DFT results

Calculations on silicon-site vanadium in sinoite (Si₂N₂O) (overall spin moment 1 μB when the defect charge is 0, 2 μB when it is -1) with DFT-r2SCAN yield a mass-weighted displacement ΔQ between the charge states (0/-1) of 1.41 amu^½ Å and a largest displacement of an atom between the charge states (0/-1) of 0.18 Å.